Within r²SCAN on r²SCAN+rVV10 geometries, a freestanding (111)-oriented monoclinic ZrO2 (P21/c) thin film with a thickness of 5 cation layers (with 1 adsorbed HF per face in a 49 Å² surface unit cell) (remark: not checked against measurements) is found to have a surface energy (mean of both faces, relative to the crystal and free HF at 0 K) of 0.64 J/m^2, a formation energy relative to monoclinic P21/c bulk and gas-phase HF at 0 K of 196.2 meV per cation and an energy of adsorption on the initially bare film, per HF (negative when energetically favoured) of -2.172 eV.
Within r²SCAN on r²SCAN+rVV10 geometries, a freestanding Hf0.5Zr0.5O2 membrane with (010) faces and 8 cation layers, derived from the antipolar orthorhombic Pbca polymorph (indexed with a = 10.0 Å, b = 5.2 Å, c = 5.1 Å, alternating Hf/Zr layers, no adsorbates) (remark: not checked against measurements) is found to have a surface energy (mean of both faces) of 1.82 J/m^2, a ΔE_tot w.r.t. the bulk P21/c phase of 402.0 meV per cation, a ΔE_bulk of the parent phase relative to the m-phase (P21/c) of 40.9 meV per cation and an absolute value of the vacuum-level discontinuity across the film of 0.98 eV.
Within r²SCAN on r²SCAN+rVV10 geometries, a free-standing (001) film of 6 cation layers cut from tetragonal (P42/nmc) HfO2 (indexed on a 3.6 × 3.6 × 5.2 Å cell, 2×1 cell, bare) (remark: not checked against measurements; it may have no barrier to the lower form; only metastable) is found to have a surface energy (mean of both faces) of 1.48 J/m^2, a ΔE_tot w.r.t. the bulk P21/c phase of 539.3 meV per cation and an absolute value of the vacuum-level discontinuity across the film of 0.00 eV.